Relaxed structures from a DFT study of CoCl adsorbed on Co/Si-terminated CoSi(100) precovered with 6.8 CH3 per nm²

They can include metastable forms and reference structures, such as a clean host or a free molecule. Learned potentials proposed many of the starting structures, and made any amorphous part.

A slab (C8ClCo49H24Si48, net moment 0.8 μB), relaxed in rev-vdW-DF2 with the first 48 atoms held:
130
Lattice="12.4992 0 0 -3.1248 9.3744 0 0 0 22.5" pbc="T T F"
Co 0 2.219 6
Co 6.25 2.219 6
Co 3.125 5.344 6
Co 9.374 5.344 6
Co 0 8.469 6
Co 6.25 8.469 6
Si 0.983 0 6.055
Si 7.232 0 6.055
Si 4.107 3.125 6.055
Si 10.357 3.125 6.055
Si 0.983 6.25 6.055
Si 7.232 6.25 6.055
Si 4.687 0.58 6.874
Si 10.937 0.58 6.874
Co 2.468 1.562 6.929
Co 8.718 1.562 6.929
Si 1.562 3.704 6.874
Si 7.812 3.704 6.874
Co -0.657 4.687 6.929
Co 5.593 4.687 6.929
Si -1.562 6.829 6.874
Si 4.687 6.829 6.874
Co 2.468 7.812 6.929
Co 8.718 7.812 6.929
Co 4.687 2.468 8.21
Co 10.937 2.468 8.21
Co 1.562 5.593 8.21
Co 7.812 5.593 8.21
Co -1.562 8.718 8.21
Co 4.687 8.718 8.21
Si 0.58 1.562 8.264
Si 6.829 1.562 8.264
Si 3.704 4.687 8.264
Si 9.954 4.687 8.264
Si 0.58 7.812 8.264
Si 6.829 7.812 8.264
Co 5.344 0 9.139
Co 11.594 0 9.139
Si 3.125 0.983 9.084
Si 9.374 0.983 9.084
Co 2.219 3.125 9.139
Co 8.469 3.125 9.139
Si 0 4.107 9.084
Si 6.25 4.107 9.084
Co -0.906 6.25 9.139
Co 5.344 6.25 9.139
Si 3.125 7.232 9.084
Si 9.374 7.232 9.084
Co 0.035 2.229 10.405
Co 6.259 2.242 10.414
Co 3.139 5.345 10.424
Co 9.39 5.34 10.414
Co 0.015 8.483 10.411
Co 6.27 8.47 10.41
Si 0.992 0.006 10.475
Si 7.226 0.004 10.455
Si 4.099 3.129 10.514
Si 10.363 3.124 10.473
Si 0.981 6.23 10.491
Si 7.24 6.213 10.52
Si 10.984 0.547 11.3
Si 4.692 0.566 11.315
Co 8.727 1.522 11.311
Si 1.577 3.689 11.328
Si 7.819 3.695 11.327
Si -1.562 6.797 11.304
Si 4.697 6.789 11.329
Co 2.481 7.764 11.33
Co 8.729 7.79 11.323
Co 2.47 1.535 11.376
Co -0.628 4.635 11.367
Co 5.613 4.663 11.383
Co 10.97 2.409 12.513
Co -1.553 8.702 12.539
Co 4.691 8.734 12.515
Co 4.688 2.462 12.593
Co 1.585 5.6 12.589
Co 7.881 5.584 12.659
Si 6.785 7.849 12.665
Si 0.596 1.55 12.842
Si 6.807 1.598 12.753
Si 9.989 4.633 12.771
Si 0.577 7.856 12.756
Si 3.754 4.692 12.859
Co 8.525 3.037 13.369
Co -0.855 6.188 13.394
Co 2.272 9.309 13.38
Si 9.446 0.909 13.524
Co 2.273 3.094 13.458
Co 5.381 6.203 13.521
Co 8.472 9.285 13.52
Si 9.538 7.129 13.629
Si 3.215 7.163 13.559
Si 3.265 0.917 13.71
Si 0.096 3.983 13.698
Si 6.384 4 13.752
Co 7.522 7.358 14.643
H 8.507 2.754 15.15
H 11.902 0.413 15.223
C 8.875 1.665 15.199
H -0.752 6.315 15.202
C -1.834 6.669 15.235
C 2.651 7.963 15.222
H 2.301 9.061 15.171
C 2.433 3.718 15.347
C -0.587 3.667 15.475
H 10.822 3.798 15.49
H 2.172 4.768 15.547
C 2.84 0.591 15.556
C 6.105 3.547 15.601
H 3.481 3.56 15.622
H 8.05 1.112 15.668
H 6.073 2.45 15.688
Cl 5.773 6.628 15.729
H 1.821 7.425 15.701
C 8.246 8.865 15.668
H 1.782 0.783 15.786
H -0.356 2.631 15.771
H 10.11 5.927 15.825
H -1.775 7.63 15.758
H -0.049 8.921 15.805
H 9.736 1.732 15.876
H 3.526 8.002 15.886
H 1.805 3.07 15.973
H 5.184 3.97 16.017
H 3.461 1.25 16.184
H 6.942 3.94 16.199
H -0.137 4.347 16.214
H 7.41 9.273 16.252
H 9.001 8.447 16.352

A slab (C8ClCo49H24Si48), relaxed in rev-vdW-DF2 with the first 48 atoms held:
130
Lattice="12.4992 0 0 -3.1248 9.3744 0 0 0 22.5" pbc="T T F"
Co 0 2.219 6
Co 6.25 2.219 6
Co 3.125 5.344 6
Co 9.374 5.344 6
Co 0 8.469 6
Co 6.25 8.469 6
Si 0.983 0 6.055
Si 7.232 0 6.055
Si 4.107 3.125 6.055
Si 10.357 3.125 6.055
Si 0.983 6.25 6.055
Si 7.232 6.25 6.055
Si 4.687 0.58 6.874
Si 10.937 0.58 6.874
Co 2.468 1.562 6.929
Co 8.718 1.562 6.929
Si 1.562 3.704 6.874
Si 7.812 3.704 6.874
Co -0.657 4.687 6.929
Co 5.593 4.687 6.929
Si -1.562 6.829 6.874
Si 4.687 6.829 6.874
Co 2.468 7.812 6.929
Co 8.718 7.812 6.929
Co 4.687 2.468 8.21
Co 10.937 2.468 8.21
Co 1.562 5.593 8.21
Co 7.812 5.593 8.21
Co -1.562 8.718 8.21
Co 4.687 8.718 8.21
Si 0.58 1.562 8.264
Si 6.829 1.562 8.264
Si 3.704 4.687 8.264
Si 9.954 4.687 8.264
Si 0.58 7.812 8.264
Si 6.829 7.812 8.264
Co 5.344 0 9.139
Co 11.594 0 9.139
Si 3.125 0.983 9.084
Si 9.374 0.983 9.084
Co 2.219 3.125 9.139
Co 8.469 3.125 9.139
Si 0 4.107 9.084
Si 6.25 4.107 9.084
Co -0.906 6.25 9.139
Co 5.344 6.25 9.139
Si 3.125 7.232 9.084
Si 9.374 7.232 9.084
Co 0.032 2.24 10.409
Co 6.26 2.235 10.409
Co 3.136 5.345 10.431
Co 9.399 5.343 10.418
Co 0.02 8.483 10.413
Co 6.274 8.469 10.408
Si 0.995 0.01 10.475
Si 4.099 3.129 10.505
Si 10.361 3.136 10.475
Si 0.98 6.231 10.504
Si 7.24 6.212 10.509
Si 4.103 9.373 10.455
Si 4.697 0.561 11.311
Si 10.978 0.552 11.295
Co 8.727 1.52 11.313
Si 1.573 3.699 11.343
Si 7.823 3.681 11.325
Si -1.544 6.803 11.301
Si 4.707 6.788 11.327
Co 2.484 7.761 11.336
Co 8.724 7.794 11.312
Co 2.462 1.547 11.399
Co -0.63 4.651 11.372
Co 5.613 4.657 11.364
Co 10.956 2.418 12.512
Co -1.542 8.707 12.541
Co 4.7 8.726 12.512
Co 4.685 2.466 12.578
Co 1.583 5.611 12.613
Co 7.86 5.553 12.628
Si 6.804 1.589 12.741
Si 6.798 7.854 12.689
Si 0.579 1.575 12.81
Si 9.995 4.635 12.831
Si 3.77 4.698 12.842
Si 0.573 7.824 12.781
Co 8.517 3.025 13.379
Co 2.272 9.301 13.377
Si 9.456 0.899 13.529
Co 2.252 3.16 13.486
Co -0.885 6.186 13.476
Co 5.411 6.19 13.513
Si 9.504 7.11 13.474
Co 8.484 9.289 13.509
Si 3.275 0.904 13.649
Si 3.245 7.174 13.57
Si 0.024 3.985 13.741
Si 6.361 3.978 13.751
Co 7.616 7.335 14.645
H 12.012 0.379 15.201
C 8.876 1.618 15.215
H 8.517 2.707 15.186
C 2.451 4.155 15.21
C 2.693 7.985 15.23
H 2.321 9.077 15.166
H 3.477 4.5 15.402
H 1.786 4.998 15.44
C -1.051 6.569 15.44
C 2.835 0.828 15.52
C -0.532 3.514 15.525
H 6.112 2.365 15.633
C 6.051 3.463 15.581
H 10.876 3.611 15.603
H 8.047 1.054 15.664
H -0.252 2.47 15.733
Cl 5.861 6.575 15.721
H 1.881 7.451 15.742
H -1.324 7.604 15.676
C 8.397 8.815 15.655
H 1.791 1.079 15.754
H -0.045 6.373 15.846
H 9.736 1.657 15.898
H 2.212 3.316 15.884
H -1.768 5.899 15.938
H 3.581 8.051 15.876
H -0.098 9.177 15.867
H 5.072 3.776 15.962
H 3.506 1.512 16.061
H 6.822 3.906 16.228
H -0.074 4.16 16.284
H 9.209 8.382 16.261
H 7.598 9.201 16.305

A slab (C8ClCo49H24Si48, net moment 0.5 μB), relaxed in rev-vdW-DF2 with the first 48 atoms held:
130
Lattice="12.4992 0 0 -3.1248 9.3744 0 0 0 22.5" pbc="T T F"
Co 0 2.219 6
Co 6.25 2.219 6
Co 3.125 5.344 6
Co 9.374 5.344 6
Co 0 8.469 6
Co 6.25 8.469 6
Si 0.983 0 6.055
Si 7.232 0 6.055
Si 4.107 3.125 6.055
Si 10.357 3.125 6.055
Si 0.983 6.25 6.055
Si 7.232 6.25 6.055
Si 4.687 0.58 6.874
Si 10.937 0.58 6.874
Co 2.468 1.562 6.929
Co 8.718 1.562 6.929
Si 1.562 3.704 6.874
Si 7.812 3.704 6.874
Co -0.657 4.687 6.929
Co 5.593 4.687 6.929
Si -1.562 6.829 6.874
Si 4.687 6.829 6.874
Co 2.468 7.812 6.929
Co 8.718 7.812 6.929
Co 4.687 2.468 8.21
Co 10.937 2.468 8.21
Co 1.562 5.593 8.21
Co 7.812 5.593 8.21
Co -1.562 8.718 8.21
Co 4.687 8.718 8.21
Si 0.58 1.562 8.264
Si 6.829 1.562 8.264
Si 3.704 4.687 8.264
Si 9.954 4.687 8.264
Si 0.58 7.812 8.264
Si 6.829 7.812 8.264
Co 5.344 0 9.139
Co 11.594 0 9.139
Si 3.125 0.983 9.084
Si 9.374 0.983 9.084
Co 2.219 3.125 9.139
Co 8.469 3.125 9.139
Si 0 4.107 9.084
Si 6.25 4.107 9.084
Co -0.906 6.25 9.139
Co 5.344 6.25 9.139
Si 3.125 7.232 9.084
Si 9.374 7.232 9.084
Co 0.032 2.239 10.409
Co 6.26 2.235 10.409
Co 3.136 5.344 10.431
Co 9.399 5.343 10.419
Co 0.02 8.483 10.413
Co 6.274 8.469 10.408
Si 0.995 0.011 10.476
Si 7.228 -0.001 10.455
Si 4.099 3.129 10.505
Si 10.361 3.135 10.475
Si 0.98 6.23 10.504
Si 7.24 6.212 10.508
Si 4.697 0.561 11.311
Si 10.977 0.551 11.296
Co 8.727 1.52 11.313
Si 1.573 3.699 11.343
Si 7.823 3.681 11.325
Si -1.544 6.803 11.3
Si 4.707 6.788 11.326
Co 2.484 7.761 11.336
Co 8.724 7.793 11.312
Co 2.461 1.547 11.399
Co -0.63 4.65 11.372
Co 5.614 4.657 11.364
Co 10.955 2.417 12.512
Co -1.542 8.707 12.541
Co 4.7 8.727 12.512
Co 4.685 2.466 12.578
Co 1.584 5.61 12.614
Co 7.86 5.555 12.63
Si 6.804 1.589 12.741
Si 6.797 7.853 12.687
Si 0.578 1.574 12.81
Si 9.996 4.635 12.83
Si 3.769 4.698 12.841
Si 0.572 7.824 12.781
Co 8.517 3.025 13.379
Co 2.272 9.301 13.377
Si 9.454 0.899 13.53
Co 2.251 3.16 13.487
Co -0.883 6.185 13.475
Co 5.41 6.191 13.511
Si 9.506 7.108 13.472
Co 8.483 9.286 13.511
Si 3.275 0.905 13.649
Si 3.245 7.175 13.57
Si 0.023 3.984 13.743
Si 6.361 3.979 13.751
Co 7.615 7.336 14.646
H 12.016 0.376 15.207
C 8.874 1.616 15.217
H 8.517 2.706 15.188
C 2.45 4.16 15.209
C 2.693 7.988 15.229
H 2.32 9.08 15.165
H 3.474 4.514 15.396
H 1.779 4.995 15.443
C -1.05 6.565 15.44
C 2.833 0.829 15.519
C -0.532 3.51 15.527
H 6.107 2.366 15.633
C 6.049 3.464 15.58
H 10.875 3.606 15.606
H 8.044 1.053 15.665
H -0.252 2.465 15.732
Cl 5.855 6.577 15.719
H 1.881 7.454 15.741
H -1.322 7.6 15.676
C 8.4 8.813 15.66
H 1.789 1.082 15.753
H -0.044 6.368 15.847
H 9.733 1.653 15.9
H 2.223 3.316 15.882
H -1.767 5.895 15.938
H 3.581 8.054 15.874
H -0.102 9.177 15.866
H 5.071 3.781 15.96
H 3.505 1.512 16.061
H 6.82 3.906 16.227
H -0.074 4.154 16.287
H 9.21 8.378 16.266
H 7.601 9.198 16.311

A slab (C8ClCo49H24Si48, net moment 1 μB), relaxed in rev-vdW-DF2 with the first 48 atoms held:
130
Lattice="12.4992 0 0 -3.1248 9.3744 0 0 0 22.5" pbc="T T F"
Co 0 2.219 6
Co 6.25 2.219 6
Co 3.125 5.344 6
Co 9.374 5.344 6
Co 0 8.469 6
Co 6.25 8.469 6
Si 0.983 0 6.055
Si 7.232 0 6.055
Si 4.107 3.125 6.055
Si 10.357 3.125 6.055
Si 0.983 6.25 6.055
Si 7.232 6.25 6.055
Si 4.687 0.58 6.874
Si 10.937 0.58 6.874
Co 2.468 1.562 6.929
Co 8.718 1.562 6.929
Si 1.562 3.704 6.874
Si 7.812 3.704 6.874
Co -0.657 4.687 6.929
Co 5.593 4.687 6.929
Si -1.562 6.829 6.874
Si 4.687 6.829 6.874
Co 2.468 7.812 6.929
Co 8.718 7.812 6.929
Co 4.687 2.468 8.21
Co 10.937 2.468 8.21
Co 1.562 5.593 8.21
Co 7.812 5.593 8.21
Co -1.562 8.718 8.21
Co 4.687 8.718 8.21
Si 0.58 1.562 8.264
Si 6.829 1.562 8.264
Si 3.704 4.687 8.264
Si 9.954 4.687 8.264
Si 0.58 7.812 8.264
Si 6.829 7.812 8.264
Co 5.344 0 9.139
Co 11.594 0 9.139
Si 3.125 0.983 9.084
Si 9.374 0.983 9.084
Co 2.219 3.125 9.139
Co 8.469 3.125 9.139
Si 0 4.107 9.084
Si 6.25 4.107 9.084
Co -0.906 6.25 9.139
Co 5.344 6.25 9.139
Si 3.125 7.232 9.084
Si 9.374 7.232 9.084
Co 0.024 2.229 10.427
Co 6.254 2.241 10.413
Co 3.144 5.342 10.417
Co 9.383 5.347 10.417
Co 0.021 8.482 10.4
Co 6.277 8.476 10.409
Si 7.235 0.004 10.465
Si 4.104 3.124 10.498
Si 10.354 3.124 10.502
Si 0.986 6.246 10.468
Si 7.232 6.223 10.516
Si -2.138 9.372 10.476
Si 4.694 0.548 11.314
Si 10.969 0.553 11.319
Co 8.736 1.522 11.34
Si 1.577 3.684 11.339
Si 7.821 3.688 11.336
Co -0.655 4.679 11.318
Si -1.564 6.799 11.302
Si 4.707 6.805 11.297
Co 2.491 7.757 11.322
Co 2.475 1.535 11.371
Co 5.612 4.655 11.372
Co 8.722 7.767 11.358
Co -1.538 8.68 12.531
Co 4.728 8.722 12.516
Co 4.67 2.441 12.574
Co 10.968 2.446 12.585
Co 1.611 5.623 12.553
Co 7.851 5.581 12.634
Si 6.796 1.592 12.748
Si 0.644 1.467 12.803
Si 3.737 4.681 12.809
Si 0.571 7.818 12.759
Si 6.832 7.806 12.771
Si 9.974 4.682 12.89
Co 8.492 3.048 13.411
Co 2.288 9.286 13.358
Co 2.282 3.054 13.494
Si 0.042 4.187 13.487
Co -0.885 6.188 13.521
Co 5.404 6.189 13.461
Co 8.464 9.323 13.472
Si 9.466 0.909 13.577
Si 3.279 7.162 13.568
Si 9.496 7.173 13.608
Si 3.261 0.857 13.715
Si 6.359 4.038 13.765
Co 0.254 2.461 14.763
H 2.854 3.547 15.012
H 2.262 9.012 15.145
C 8.737 1.617 15.208
H 8.461 2.735 15.205
C 2.645 7.928 15.213
H 8.333 8.969 15.233
C 8.857 7.943 15.25
C 5.57 6.633 15.403
C 1.819 3.354 15.531
C -0.91 6.115 15.532
C 2.9 0.435 15.55
H 7.843 1.088 15.562
C 5.876 3.544 15.562
H 5.586 7.717 15.59
H 5.894 2.448 15.65
H 8.115 7.303 15.742
H 1.813 7.371 15.662
H 0.054 8.765 15.735
H 1.84 0.564 15.814
H 4.874 3.904 15.832
H 6.506 6.197 15.777
H 9.552 1.592 15.949
H 1.542 4.351 15.907
H -1.655 5.418 15.943
H 0.078 5.8 15.898
H -1.111 7.123 15.917
H 3.481 8.008 15.92
H 9.71 8.117 15.918
H 4.74 6.184 15.969
H 3.508 1.078 16.207
H 6.6 3.973 16.274
H 2.096 2.704 16.37
Cl 11.768 2.081 16.627

A slab (C8ClCo49H24Si48, net moment 1 μB), relaxed in rev-vdW-DF2 with the first 48 atoms held:
130
Lattice="12.4992 0 0 -3.1248 9.3744 0 0 0 22.5" pbc="T T F"
Co 0 2.219 6
Co 6.25 2.219 6
Co 3.125 5.344 6
Co 9.374 5.344 6
Co 0 8.469 6
Co 6.25 8.469 6
Si 0.983 0 6.055
Si 7.232 0 6.055
Si 4.107 3.125 6.055
Si 10.357 3.125 6.055
Si 0.983 6.25 6.055
Si 7.232 6.25 6.055
Si 4.687 0.58 6.874
Si 10.937 0.58 6.874
Co 2.468 1.562 6.929
Co 8.718 1.562 6.929
Si 1.562 3.704 6.874
Si 7.812 3.704 6.874
Co -0.657 4.687 6.929
Co 5.593 4.687 6.929
Si -1.562 6.829 6.874
Si 4.687 6.829 6.874
Co 2.468 7.812 6.929
Co 8.718 7.812 6.929
Co 4.687 2.468 8.21
Co 10.937 2.468 8.21
Co 1.562 5.593 8.21
Co 7.812 5.593 8.21
Co -1.562 8.718 8.21
Co 4.687 8.718 8.21
Si 0.58 1.562 8.264
Si 6.829 1.562 8.264
Si 3.704 4.687 8.264
Si 9.954 4.687 8.264
Si 0.58 7.812 8.264
Si 6.829 7.812 8.264
Co 5.344 0 9.139
Co 11.594 0 9.139
Si 3.125 0.983 9.084
Si 9.374 0.983 9.084
Co 2.219 3.125 9.139
Co 8.469 3.125 9.139
Si 0 4.107 9.084
Si 6.25 4.107 9.084
Co -0.906 6.25 9.139
Co 5.344 6.25 9.139
Si 3.125 7.232 9.084
Si 9.374 7.232 9.084
Co 0.026 2.223 10.405
Co 6.266 2.237 10.401
Co 3.152 5.358 10.418
Co 9.381 5.369 10.415
Co 0.015 8.467 10.43
Co 6.277 8.463 10.413
Si 4.107 3.136 10.477
Si 10.357 3.131 10.462
Si 0.982 6.25 10.51
Si 7.229 6.243 10.51
Si -2.143 9.342 10.505
Si 4.114 9.37 10.47
Si 4.693 0.552 11.312
Si 10.956 0.55 11.3
Co 2.469 1.514 11.331
Co 8.735 1.513 11.318
Si 1.591 3.687 11.306
Si 7.817 3.685 11.313
Co -0.644 4.648 11.341
Si 4.717 6.818 11.301
Co 2.472 7.814 11.346
Co 5.598 4.662 11.378
Si -1.548 6.798 11.36
Co 8.74 7.778 11.375
Co 4.696 2.435 12.521
Co 10.962 2.464 12.507
Co 4.748 8.737 12.545
Co 1.618 5.584 12.588
Co 7.806 5.58 12.598
Co -1.545 8.701 12.629
Si 6.817 1.58 12.747
Si 0.572 1.552 12.758
Si 3.74 4.643 12.826
Si 9.927 4.724 12.752
Si 6.885 7.804 12.842
Si 0.567 7.816 12.884
Co 2.231 3.045 13.409
Co 8.515 3.044 13.366
Si 0.121 3.996 13.546
Co -0.856 6.149 13.47
Co 5.381 6.228 13.477
Si 3.29 7.136 13.457
Co 2.224 9.338 13.522
Co 8.527 9.318 13.476
Si 3.187 0.931 13.575
Si 9.515 0.92 13.564
Si 6.384 4.016 13.701
Si 9.481 7.165 13.789
Co 1.644 7.372 14.84
H 5.689 0.62 15.075
H 8.483 2.784 15.146
C 8.865 1.696 15.208
C 2.693 1.774 15.243
H 2.255 2.846 15.194
C -0.705 4.541 15.19
H -1.011 5.641 15.261
C 11.845 0.426 15.403
H 10.893 3.958 15.42
C 5.343 6.834 15.381
C 5.892 3.71 15.533
H 5.309 7.924 15.525
H 11.836 1.514 15.572
C 9.112 6.717 15.621
C 2.286 9.008 15.637
H 8.027 1.14 15.65
H 4.859 4.017 15.748
H 9.094 5.623 15.73
H 0.298 0.018 15.768
H 1.933 1.216 15.804
H 3.599 1.908 15.847
H 6.006 2.642 15.771
H 6.295 6.452 15.775
H 9.693 1.766 15.925
H 4.507 6.375 15.929
H 0.052 4.472 15.985
H 8.152 7.127 15.955
H 7.907 9.342 15.987
H 6.568 4.286 16.185
H 3.202 8.761 16.194
H 9.905 7.129 16.265
H 1.486 9.312 16.332
Cl 1.778 6.113 16.567

A slab (C8Co48H24Si48), relaxed in rev-vdW-DF2 with the first 48 atoms held:
128
Lattice="12.4992 0 0 -3.1248 9.3744 0 0 0 22.5" pbc="T T F"
Co 0 2.219 6
Co 6.25 2.219 6
Co 3.125 5.344 6
Co 9.374 5.344 6
Co 0 8.469 6
Co 6.25 8.469 6
Si 0.983 0 6.055
Si 7.232 0 6.055
Si 4.107 3.125 6.055
Si 10.357 3.125 6.055
Si 0.983 6.25 6.055
Si 7.232 6.25 6.055
Si 4.687 0.58 6.874
Si 10.937 0.58 6.874
Co 2.468 1.562 6.929
Co 8.718 1.562 6.929
Si 1.562 3.704 6.874
Si 7.812 3.704 6.874
Co -0.657 4.687 6.929
Co 5.593 4.687 6.929
Si -1.562 6.829 6.874
Si 4.687 6.829 6.874
Co 2.468 7.812 6.929
Co 8.718 7.812 6.929
Co 4.687 2.468 8.21
Co 10.937 2.468 8.21
Co 1.562 5.593 8.21
Co 7.812 5.593 8.21
Co -1.562 8.718 8.21
Co 4.687 8.718 8.21
Si 0.58 1.562 8.264
Si 6.829 1.562 8.264
Si 3.704 4.687 8.264
Si 9.954 4.687 8.264
Si 0.58 7.812 8.264
Si 6.829 7.812 8.264
Co 5.344 0 9.139
Co 11.594 0 9.139
Si 3.125 0.983 9.084
Si 9.374 0.983 9.084
Co 2.219 3.125 9.139
Co 8.469 3.125 9.139
Si 0 4.107 9.084
Si 6.25 4.107 9.084
Co -0.906 6.25 9.139
Co 5.344 6.25 9.139
Si 3.125 7.232 9.084
Si 9.374 7.232 9.084
Co 0.028 2.231 10.41
Co 6.258 2.223 10.419
Co 3.134 5.343 10.423
Co 9.393 5.349 10.4
Co 0.014 8.491 10.416
Co 6.274 8.477 10.406
Si 0.983 0.012 10.479
Si 4.102 3.109 10.51
Si 10.361 3.118 10.476
Si 0.979 6.242 10.491
Si 7.233 6.246 10.489
Si 4.11 9.362 10.486
Si 10.959 0.545 11.316
Si 4.702 0.556 11.33
Co 8.736 1.51 11.346
Si 1.563 3.688 11.33
Si 7.831 3.682 11.311
Co 5.624 4.635 11.349
Si -1.569 6.809 11.311
Si 4.719 6.8 11.311
Co 2.492 7.758 11.341
Co 8.717 7.797 11.316
Co 2.48 1.538 11.382
Co -0.643 4.644 11.355
Co 10.97 2.435 12.53
Co -1.551 8.726 12.538
Co 4.711 2.467 12.614
Co 1.565 5.601 12.587
Co 7.871 5.618 12.57
Co 4.751 8.709 12.559
Si 0.591 1.56 12.834
Si 6.823 1.558 12.765
Si 9.97 4.644 12.768
Si 3.703 4.692 12.769
Si 0.572 7.842 12.778
Si 6.861 7.795 12.884
Co 8.486 3.056 13.399
Co -0.878 6.186 13.394
Co 5.366 6.162 13.412
Co 2.289 9.288 13.393
Co 2.297 3.082 13.466
Co 8.505 9.26 13.521
Si 9.508 0.914 13.582
Si 6.388 4.051 13.596
Si 3.26 7.155 13.581
Si 9.474 7.182 13.573
Si 3.278 0.899 13.714
Si 0.107 4.022 13.717
C 8.763 1.633 15.211
H 8.357 2.717 15.157
H 5.446 5.968 15.196
H -1.036 6.243 15.155
C -2.132 6.594 15.2
H 2.315 9.023 15.202
C 2.58 3.664 15.348
C 5.933 4.916 15.265
C 2.686 7.933 15.254
C -0.501 3.712 15.518
C 8.433 9.321 15.52
C 2.846 0.542 15.551
H 7.907 1.048 15.578
H 3.607 3.392 15.621
H 10.901 3.77 15.562
H 2.419 4.734 15.552
H 9.82 5.775 15.685
H 1.866 7.382 15.736
H -0.154 8.84 15.742
H 1.819 0.833 15.805
H -0.193 2.707 15.839
H 6.874 5.097 15.803
H 11.321 0.957 15.875
H 5.229 4.359 15.895
H -2.065 7.468 15.861
H 3.562 7.99 15.918
H 9.43 9.065 15.903
H 9.54 1.702 15.983
H 1.894 3.078 15.974
H 7.703 8.618 15.956
H 3.541 1.101 16.198
H -0.075 4.447 16.217
